Calculated properties

Q: What does DFT (r2SCAN) give for an In atom (with a share of the trapped electrons; neighbours O at 2.16, 2.17 and 2.19 Å; H at 1.91 Å; nearest metal In at 2.91 Å; 1.56 Å from the defect) at an O vacancy with one H 2.5 Å away (charge -1; as H on metal; the missing O was bonded to 4 In; the metals nearest to the vacant site are In at 1.6 Å, In at 1.9 Å, In at 2.4 Å, In at 2.6 Å and Zn at 3.6 Å) in amorphous In-Zn mixed oxide with a molar In-to-Zn ratio of 2:1 (remark: a learned potential made the glass; it may ionize in a larger cell; metals trap two of the electrons, and in HSE06 such forms are almost never as stable as charge +1)?
A: The Δns in the atomic sphere relative to the same atom without the defect is 0.11.

Q: What does DFT (r2SCAN) give for a Zn atom (with a share of the trapped electrons; neighbours O at 1.88 and 2.01 Å; nearest metal Ga at 2.34 Å; 1.53 Å from the defect) at an O vacancy (charge 0; the missing O was bonded to 2 Ga and 1 Zn; nearest metals Zn at 1.5 Å, Ga at 1.9 Å, Ga at 2.4 Å, Ga at 2.9 Å and Zn at 3.2 Å) in amorphous Ga-Zn oxide (Ga:Zn = 1:2) (remark: a learned potential made the glass; includes a lasting rearrangement of the glass)?
A: The Δns in the atomic sphere relative to the same atom without the defect is 0.12.

Task: estimate the DFT (r2SCAN) result for an In atom (with a share of the trapped electrons; neighbours O at 2.07, 2.24, 2.24 and 2.61 Å; nearest metal Zn at 2.80 Å; 2.66 Å from the defect) at interstitial H (charge -1; as a hydroxyl; nearest metals Zn at 2.5 Å, In at 2.7 Å, Zn at 2.7 Å, Zn at 2.8 Å and In at 3.1 Å) in amorphous In-Ga-Zn oxide (In:Ga:Zn = 2:1:3) (remark: a learned potential made the glass; metals trap two of the electrons, and in HSE06 such forms are almost never as stable as charge +1; includes a lasting rearrangement of the glass).
Answer: Δns in the atomic sphere relative to the same atom without the defect 0.21

Task: estimate the DFT (r2SCAN) result for a Ga atom (with a share of the trapped electrons; neighbours O at 1.86, 1.86 and 1.97 Å; nearest metal Ga at 2.57 Å; 1.44 Å from the defect) at an O vacancy (charge 0; the missing O was bonded to 2 Ga and 1 Zn; nearest metals Ga at 1.4 Å, Zn at 1.7 Å, Ga at 1.8 Å, Zn at 3.3 Å and Ga at 3.5 Å) in amorphous Ga-Zn mixed oxide with a molar Ga-to-Zn ratio of 2:1 (remark: a learned potential made the glass).
Answer: Δns in the atomic sphere relative to the same atom without the defect 0.08

Q: What does DFT (r2SCAN) give for an In atom (with a share of the trapped electrons; neighbours O at 2.05, 2.19 and 2.34 Å; nearest metal In at 2.97 Å; 2.4 Å from the defect) at interstitial H (charge -1; as a hydroxyl; nearest metals Zn at 2.2 Å, In at 2.4 Å, In at 2.5 Å, In at 2.7 Å and In at 3.1 Å) in amorphous In-Zn mixed oxide with a molar In-to-Zn ratio of 5:1 (remark: a learned potential made the glass; the structure isn't a minimum in HSE06; it may ionize in a larger cell; metals trap two of the electrons, and in HSE06 such forms are almost never as stable as charge +1; includes a lasting rearrangement of the glass)?
A: The Δns in the atomic sphere relative to the same atom without the defect is 0.22.

Q: What does DFT (r2SCAN) give for an In atom (with a share of the trapped electrons; neighbours O at 2.07, 2.20, 2.24 and 2.31 Å; H at 2.30 Å; nearest metal In at 2.80 Å; 1.95 Å from the defect) at an O vacancy with one H 2.3 Å away (charge -1; as H on metal; the missing O was bonded to 3 In and 1 Ga; the metals nearest to the vacant site are In at 1.9 Å, In at 1.9 Å, Ga at 2.1 Å, In at 2.6 Å and Ga at 3.6 Å) in amorphous InGaZnO4 (remark: a learned potential made the glass; it may ionize in a larger cell; metals trap two of the electrons, and in HSE06 such forms are almost never as stable as charge +1)?
A: The Δns in the atomic sphere relative to the same atom without the defect is 0.09.

Q: What does DFT (r2SCAN) give for an In atom (with a share of the trapped electrons; neighbours O at 2.12, 2.14, 2.14, 2.15 and 2.40 Å; nearest metal Ga at 2.68 Å; 2.22 Å from the defect) at an O vacancy (charge 0; the missing O was bonded to 1 In and 2 Ga; nearest metals Ga at 1.2 Å, In at 2.2 Å, Ga at 2.6 Å, Ga at 2.8 Å and Ga at 3.5 Å) in amorphous In-Ga mixed oxide with a molar In-to-Ga ratio of 1:2 (remark: a learned potential made the glass)?
A: The Δns in the atomic sphere relative to the same atom without the defect is 0.07.

Q: What does DFT (r2SCAN) give for an In atom (with a share of the trapped electrons; neighbours O at 2.18, 2.21, 2.22 and 2.22 Å; H at 2.14 Å; nearest metal Ga at 2.60 Å; 1.55 Å from the defect) at an O vacancy holding one H (charge -1; as H on metal; the missing O was bonded to 1 In, 2 Ga and 1 Zn; nearest metals In at 1.6 Å, Ga at 2.0 Å, Ga at 2.1 Å, Zn at 2.7 Å and Ga at 3.5 Å) in amorphous In-Ga-Zn oxide (In:Ga:Zn = 2:3:1) (remark: a learned potential made the glass; it may ionize in a larger cell; metals trap two of the electrons, and in HSE06 such forms are almost never as stable as charge +1)?
A: The Δns in the atomic sphere relative to the same atom without the defect is 0.11.

Q: What does DFT (r2SCAN) give for an In atom (with a share of the trapped electrons; neighbours O at 2.05, 2.19 and 2.27 Å; nearest metal In at 2.91 Å; 1.8 Å from the defect) at an O vacancy with one H 2.5 Å away (charge -1; as H on metal; the missing O was bonded to 2 In, 1 Ga and 1 Zn; the metals nearest to the vacant site are In at 1.8 Å, In at 1.9 Å, Ga at 2.3 Å, Zn at 2.5 Å and Zn at 3.7 Å) in amorphous In-Ga-Zn oxide (In:Ga:Zn = 1:3:2) (remark: a learned potential made the glass; metals trap two of the electrons, and in HSE06 such forms are almost never as stable as charge +1)?
A: The Δns in the atomic sphere relative to the same atom without the defect is 0.17.

Task: estimate the DFT (r2SCAN) result for an In atom (with a share of the trapped electrons; neighbours O at 2.07, 2.10, 2.11 and 2.54 Å; nearest metal Ga at 2.67 Å; 1.87 Å from the defect) at an O vacancy holding one H (charge -1; as H on metal; the missing O was bonded to 3 In and 1 Ga; nearest metals Ga at 1.7 Å, In at 1.9 Å, In at 2.4 Å, In at 2.5 Å and In at 3.6 Å) in amorphous In-Ga oxide (In:Ga = 3:1) (remark: a learned potential made the glass; it may ionize in a larger cell; metals trap two of the electrons, and in HSE06 such forms are almost never as stable as charge +1).
Answer: Δns in the atomic sphere relative to the same atom without the defect 0.08

Q: What does DFT (r2SCAN) give for a Ga atom (with a share of the trapped electrons; neighbours O at 1.85, 1.85 and 1.94 Å; nearest metal Ga at 2.46 Å; 1.43 Å from the defect) at an O vacancy with one H 2.2 Å away (charge -1; as H on metal; the missing O was bonded to 2 Ga and 2 Zn; the metals nearest to the vacant site are Ga at 1.4 Å, Ga at 1.6 Å, Zn at 2.1 Å, Zn at 2.6 Å and Zn at 2.7 Å) in amorphous Ga-Zn oxide (Ga:Zn = 1:1) (remark: a learned potential made the glass; metals trap two of the electrons)?
A: The Δns in the atomic sphere relative to the same atom without the defect is 0.07.

Q: What does DFT (r2SCAN) give for an In atom (with a share of the trapped electrons; neighbours O at 2.13, 2.20, 2.20 and 2.52 Å; nearest metal In at 2.96 Å; 4.1 Å from the defect) at an O vacancy holding one H (charge -1; as H on metal; the missing O was bonded to 1 In, 1 Ga and 1 Zn; nearest metals Ga at 1.8 Å, Zn at 2.5 Å, In at 2.6 Å, Zn at 3.0 Å and In at 3.5 Å) in amorphous In-Ga-Zn oxide (In:Ga:Zn = 4:2:3) (remark: a learned potential made the glass; it may ionize in a larger cell; metals trap two of the electrons, and in HSE06 such forms are almost never as stable as charge +1)?
A: The Δns in the atomic sphere relative to the same atom without the defect is 0.17.

Task: estimate the DFT (r2SCAN) result for a Zn atom (with a share of the trapped electrons; neighbours O at 1.99, 2.00 and 2.17 Å; nearest metal Ga at 2.44 Å; 1.78 Å from the defect) at an O vacancy holding one H (charge -1; as H on metal; the missing O was bonded to 1 Ga and 3 Zn; nearest metals Ga at 1.6 Å, Zn at 1.8 Å, Zn at 2.1 Å, Zn at 2.7 Å and Ga at 3.2 Å) in amorphous Ga-Zn mixed oxide with a molar Ga-to-Zn ratio of 1:5 (remark: a learned potential made the glass; metals trap two of the electrons, and in HSE06 such forms are almost never as stable as charge +1).
Answer: Δns in the atomic sphere relative to the same atom without the defect 0.08

Q: What does DFT (r2SCAN) give for an In atom (with a share of the trapped electrons; neighbours O at 2.21, 2.29, 2.35, 2.39 and 2.44 Å; nearest metal In at 3.02 Å; 3.25 Å from the defect) at an O vacancy holding one H (charge -1; as H on metal; the missing O was bonded to 2 In, 1 Ga and 1 Zn; nearest metals Zn at 1.8 Å, Ga at 2.0 Å, In at 2.2 Å, In at 2.6 Å and In at 3.3 Å) in amorphous mixed oxide of indium, gallium and zinc in the atomic proportions 3:2:1 (remark: a learned potential made the glass; it may ionize in a larger cell; metals trap two of the electrons, and in HSE06 such forms are almost never as stable as charge +1; includes a lasting rearrangement of the glass)?
A: The Δns in the atomic sphere relative to the same atom without the defect is 0.15.

Task: estimate the DFT (r2SCAN) result for a Ga atom (with a share of the trapped electrons; neighbours O at 1.85, 1.98 and 1.98 Å; nearest metal Ga at 2.53 Å; 1.54 Å from the defect) at an O vacancy with one H 2.0 Å away (charge -1; as H on metal; the missing O was bonded to 3 Ga; the metals nearest to the vacant site are Ga at 1.2 Å, Ga at 1.5 Å, Ga at 2.9 Å, Ga at 3.3 Å and Ga at 3.5 Å) in amorphous Ga-Zn mixed oxide with a molar Ga-to-Zn ratio of 5:1 (remark: a learned potential made the glass; metals trap two of the electrons; includes a lasting rearrangement of the glass).
Answer: Δns in the atomic sphere relative to the same atom without the defect 0.09

Q: What does DFT (r2SCAN) give for an In atom (with a share of the trapped electrons; neighbours O at 2.14, 2.17, 2.21 and 2.22 Å; nearest metal Ga at 2.75 Å; 3.59 Å from the defect) at an O vacancy holding one H (charge -1; as H on metal; the missing O was bonded to 1 In and 2 Ga; nearest metals In at 1.9 Å, Ga at 2.0 Å, Ga at 2.8 Å, Ga at 3.5 Å and Ga at 3.6 Å) in amorphous In-Ga mixed oxide with a molar In-to-Ga ratio of 1:5 (remark: a learned potential made the glass; it may ionize in a larger cell; metals trap two of the electrons, and in HSE06 such forms are almost never as stable as charge +1)?
A: The Δns in the atomic sphere relative to the same atom without the defect is 0.17.